DFT results

monoclinic ordered Sr₀.₇₅Ca₀.₂₅O₃ (space group C2, monoclinic) (applied [010]–[001] shear of +3.6%) was studied in hybrid DFT (HSE06), where its mean electron effective mass equals 1.25 electron masses.